DFT results

hydrogen-covered germanium (001)-2×1 surface with its in-plane lattice parameter changed by −1.5%, reaction H* + H* → H2(g) (recombinative desorption; both atoms leave one Ge atom) with both atoms from the first of two neighbouring top atoms that aren't dimerised (GeH-H and GeH-H), surface supercell of 2.48 nm²
functional: ωB97M-V//r2SCAN+rVV10 with a CCSD(T) cluster correction
remark: not checked against measurements; includes a rearrangement after desorption
desorption energy of the gas-phase product: -0.12 eV

Ru(0001) whose terrace holds 4.0 F atoms per nm², etch step *RuF4 + *F → RuF5(g) (the Ru is an adatom, and takes F from the terrace), cell area 1.01 nm²
functional: RPBE//r2SCAN+rVV10
remark: not checked against measurements; the open-shell product is less sure
desorption energy of the volatile product: 2.48 eV
desorption energy of the gaseous product from its lowest adsorbed form found: 2.58 eV

aminated monoclinic HfO$_2$(001), with 3.8 bridging NH$_2$ and 3.8 bridging OH per nm², etch step *Hf + *NH2 + HCl(g) → *Hf-Cl + NH3(g) (HCl turning NH2 into NH3), cell area 1.06 nm²
functional: RPBE//r2SCAN+rVV10
remark: not checked against measurements; a better way to the gas may need less; the surface is metastable, as it has a lower form
desorption energy of the volatile product: 0.28 eV

otherwise hydrogen-covered (0001) face of 4H-SiC with bilayer steps, reaction SiH2Cl* + H* → SiH2* + HCl(g) (elimination from an adsorbed fragment; the group's Cl leaves with the other site's H, and its Si atom bonds to that site) at an atom of a step's edge and a top atom bonded to it (C-SiH2Cl and Si-H), surface supercell of 2.62 nm²
functional: rev-vdW-DF2//r2SCAN+rVV10
remark: not checked against measurements
desorption energy of the gas-phase product: 0.23 eV

Cl-covered Si$_{0.75}$Ge$_{0.25}$(001) 2×1 surface, epitaxially strained by −1.0% to match Si, reaction SiH4(g) + Cl* → H* + SiH3Cl(g) (exchange with a surface group; the two bonds swap partners) at a surface Si atom, surface supercell of 2.36 nm²
functional: RPBE//r2SCAN+rVV10
remark: not checked against measurements; includes a rearrangement after desorption; one random arrangement of the alloy
desorption energy of the gas-phase product: -1.02 eV

β-Si3N4(0001) with 6.0 NH2 and 6.0 NH per nm², reaction N-H* + Zr(NEtMe)4 → N-Zr(NEtMe)3* + HNEtMe (first ligand exchange), 1.50 nm² cell
functional: r2SCAN+rVV10
remark: not checked against measurements; includes a rearrangement after desorption
desorption energy of the gas-phase product: -0.05 eV

Nb(110) whose terrace holds 3.3 Cl atoms per nm², etch step *NbOCl2 + *Cl → NbOCl3(g) (the Nb is an adatom, and takes Cl from the terrace), cell area 1.23 nm²
functional: r2SCAN+rVV10
remark: not checked against measurements
desorption energy of the volatile product: 4.94 eV
desorption energy of the gaseous product from its lowest adsorbed form found: 5.49 eV

amorphous SiO$_2$ with 4.1 × 10¹⁴ Si-CH$_3$ groups/cm², etch step (*O)2Si(CH3)2 + HF(g) + H2O(g) → (*O)SiF(CH3)2 + *OH + H2O(g) (HF breaking the Si-O back bond, with H2O as the proton's relay), central Si with r(Si–O) = 1.64, 1.65 Å and r(Si–C) = 1.84, 1.85 Å before reaction, scissile bond 1.65 Å, A$_{cell}$ = 1.45 nm²
functional: HSE06-D3(BJ)//r2SCAN+rVV10 with a CCSD(T) cluster correction
remark: not checked against measurements; a better way to the gas may need less; may include the release of crowding strain; one patch of a glass that a learned potential made; one site of one small amorphous model
desorption energy E$_{des}$ of the volatile product: 0.16 eV

(2×1)-reconstructed Si(100) carrying one H on every dimer atom, etch step (*Si)SiF3 + HCl(g) → *SiH + SiClF3(g) (HCl breaking the last Si-Si back bond; once the site has reacted with 2 HF), cell area 1.18 nm²
functional: ωB97M-V//r2SCAN+rVV10 with a CCSD(T) cluster correction
remark: not checked against measurements; a better way to the gas may need less; other bonds change too; the product probably lies well above its usual form
desorption energy of the volatile product: 0.38 eV

H-passivated AlN(000$\bar{1}$), reaction Mg(C5H5)2(g) + H* → MgC5H5* + C5H6(g) (exchange with a surface group; the molecule's C atom bonds to the surface group's H atom, and the rest of the molecule stays on the surface) at a surface N atom, H adatoms at 0.75 per surface atom, 1.00 nm² cell
functional: r2SCAN+rVV10
remark: not checked against measurements; includes a rearrangement after desorption
desorption energy of the gas-phase product: -0.40 eV

Ir(111), with a quarter layer of O in fcc hollows (2×2), etch step *Ir + *OH + HCl(g) → *Ir-Cl + H2O(g) (HCl turning OH into H2O; once the site has reacted with 1 HCl), cell area 1.02 nm²
functional: r2SCAN+rVV10
remark: not checked against measurements; a better way to the gas may need less
desorption energy of the volatile product: 1.12 eV

Si0.5Ge0.5(100)-(2×1), with one H on each dimer atom, reaction Si-H* + SiH(NMe2)3 → Si-SiH(NMe2)2* + HNMe2 (ligand exchange on a hydrogen-ended surface), 1.22 nm² cell
functional: HSE06-D3(BJ)//r2SCAN+rVV10
remark: not checked against measurements; includes a rearrangement after desorption; one random arrangement of the alloy
desorption energy of the gas-phase product: -0.20 eV

otherwise clean Si(001)-2×1 with one Sb atom substituted at the nearest equivalent top-layer site that is not bonded to the site, reaction H* + H* → H2(g) (recombinative desorption) at neighbouring atoms of two dimers in one row (Si-H and Si-H), surface supercell of 2.36 nm²
functional: RPBE//r2SCAN+rVV10
remark: not checked against measurements; a bare dimer is flat rather than buckled in some state; includes a rearrangement after desorption
desorption energy of the gas-phase product: -0.50 eV

H-covered InP(001)-2×2, reaction In(CH3)3(g) + H* → In(CH3)2* + CH4(g) (exchange with a surface group; the molecule's C atom bonds to the surface group's H atom, and the rest of the molecule stays on the surface) at a surface P atom, one H on each dimer, 1.39 nm² cell
functional: ωB97M-V//r2SCAN+rVV10
remark: not checked against measurements; includes a rearrangement after desorption
desorption energy of the gas-phase product: -0.38 eV

Mo(110) whose terrace holds 8.0 F atoms per nm², etch step *MoOF2 + *F → MoOF3(g) (the Mo is an adatom, and takes F from the terrace), cell area 1.12 nm²
functional: RPBE//r2SCAN+rVV10
remark: not checked against measurements; a structure isn't fully relaxed; the open-shell product is less sure
desorption energy of the volatile product: 1.55 eV
desorption energy of the gaseous product from its lowest adsorbed form found: 1.84 eV

W(110) whose terrace holds 0.9 F atoms per nm², etch step *W + *F → WF(g) (the W is an adatom, and takes F from the terrace), cell area 1.13 nm²
functional: RPBE//r2SCAN+rVV10
remark: not checked against measurements; a structure isn't fully relaxed; the open-shell product is less sure
desorption energy of the volatile product: 5.62 eV

fluorinated wz-ZnO(10$\bar{1}$0), 11.9 F nm⁻², ligand transfer F* + Si(CH3)3(NMe2) → NMe2* + SiF(CH3)3, which hands NMe2 to a top Zn atom (originally bonded to 4 F and 1 O), cell area 1.34 nm²
functional: HSE06-D3(BJ)//r2SCAN+rVV10
remark: not checked against measurements; includes a rearrangement after desorption; its electronic state is in doubt; the path was followed in a higher electronic state; the surface is metastable, as it has a lower form
desorption energy of the volatile product: -0.78 eV

rutile SnO$_2$(110), hydroxylated with 4.7 terminal OH/nm² and 4.7 bridging OH/nm², reaction O-H* + SnI4 → O-SnI3* + HI (first ligand exchange), surface supercell of 1.29 nm²
functional: r2SCAN+rVV10
remark: not checked against measurements; includes a rearrangement after desorption; other bonds change too; sensitive to the slab's thickness
desorption energy of the gas-phase product: -0.18 eV

GaAs(110), with one OH on each top Ga and one H on each top As, etch step *Ga + *AsH2 + HCl(g) → *Ga-Cl + AsH3(g) (HCl turning AsH2 into AsH3; once the site has reacted with 1 HCl), cell area 1.35 nm²
functional: HSE06-D3(BJ)//r2SCAN+rVV10
remark: not checked against measurements; a better way to the gas may need less; a surface atom is also pulled from its site; the surface is metastable, as it has a lower form
desorption energy of the volatile product: 0.26 eV

hydroxylated MgO(111) whose bridging OH density is 13.1 nm⁻², reaction O-H* + Hf(NMe2)4 → O-Hf(NMe2)3* + HNMe2 (first ligand exchange), surface supercell of 0.91 nm²
functional: RPBE//r2SCAN+rVV10
remark: not checked against measurements; includes a rearrangement after desorption
desorption energy of the gas-phase product: -1.03 eV

OH-covered a-InGaZnO$_4$ with 6.9 OH nm⁻², reaction O-H* + O-W(NtBu)2(NMe2)* → (O)2W(NtBu)2* + HNMe2 (later ligand exchange; following O-H* + W(NtBu)2(NMe2)2 → O-W(NtBu)2(NMe2)* + HNMe2; the grafted W is bonded to one O and one OH of the surface), surface supercell of 1.16 nm²
functional: HSE06-D3(BJ)//r2SCAN+rVV10
remark: not checked against measurements; includes a rearrangement after desorption; one patch of a glass that a learned potential made
desorption energy of the gas-phase product: -0.53 eV

Pt(111) whose terrace holds 0.9 Br atoms per nm², etch step *Pt + *Br → PtBr(g) (the Pt is an adatom, and takes Br from the terrace), cell area 1.07 nm²
functional: r2SCAN+rVV10
remark: not checked against measurements; its electronic state is in doubt; the open-shell product is less sure
desorption energy of the volatile product: 4.69 eV

bare rutile TiO2(110), etch step *Ti + *OH + HCl(g) → *Ti-Cl + H2O(g) (HCl turning OH into H2O; once the site has reacted with 1 HCl), 1.15 nm² cell
functional: RPBE//r2SCAN+rVV10
remark: not checked against measurements; a better way to the gas may need less; sensitive to the slab's thickness
desorption energy of the volatile product: 0.83 eV

disordered RuO$_2$ on Ru(0001) with an OH density of 3.8 nm⁻² (ruthenium native-oxide model), reaction O-H* + TiCl4 → O-TiCl3* + HCl, supercell area of 1.57 nm²
functional: rev-vdW-DF2//r2SCAN+rVV10
remark: not checked against measurements; its electronic state is in doubt; one patch of a glass that a learned potential made; other bonds change too
E$_{des}$ of the gaseous product: 0.32 eV

Ta(110) whose terrace holds 3.3 Cl atoms per nm², etch step *TaCl3 + *Cl → TaCl4(g) (the Ta is an adatom, and takes Cl from the terrace), cell area 1.23 nm²
functional: rev-vdW-DF2//r2SCAN+rVV10
remark: not checked against measurements; its electronic state is in doubt; the open-shell product is less sure
desorption energy of the volatile product: 4.04 eV